First-principles data

## amorphous 2:1:3 indium-gallium-zinc oxide, O atom (of those within 4 Å) whose 1s level changes most at an O vacancy (charge +2)
r²SCAN with half a core hole results
remark: such values missed their lab check; a learned potential made the glass; some sites include a lasting rearrangement of the glass
scatter (1σ) of the shift of the centroid of the O K-edge absorption (over 30 sites): 0.29 eV
shift of the centroid of the O K-edge absorption (relative to the same atom without the defect, mean over the 3 sites where it's bonded to 3 In and 1 Zn): -0.33 eV
shift of the centroid of the O K-edge absorption (relative to the same atom without the defect, mean over the 5 sites where it's bonded to 1 In, 1 Ga and 2 Zn): -0.12 eV
shift of the centroid of the O K-edge absorption (relative to the same atom without the defect, mean over the 7 sites where it's bonded to 1 In and 3 Zn): 0.03 eV

## amorphous gallium-zinc oxide (1:1 Ga:Zn), O atom (of those within 4 Å) whose 1s level changes most at an O vacancy (charge 0)
r²SCAN with half a core hole results
remark: such values missed their lab check; a learned potential made the glass; some sites include a lasting rearrangement of the glass
scatter (1σ) of the shift of the centroid of the O K-edge absorption (over 32 sites): 0.23 eV
shift of the centroid of the O K-edge absorption (relative to the same atom without the defect, mean over the 10 sites where it's bonded to 2 Ga and 1 Zn): -0.09 eV
shift of the centroid of the O K-edge absorption (relative to the same atom without the defect, mean over the 6 sites where it's bonded to 2 Ga and 2 Zn): 0.00 eV
shift of the centroid of the O K-edge absorption (relative to the same atom without the defect, mean over the 4 sites where it's bonded to 3 Ga): -0.09 eV
shift of the centroid of the O K-edge absorption (relative to the same atom without the defect, mean over the 6 sites where it's bonded to 1 Ga and 2 Zn): 0.01 eV
shift of the centroid of the O K-edge absorption (relative to the same atom without the defect, mean over the 5 sites where it's bonded to 1 Ga and 3 Zn): -0.03 eV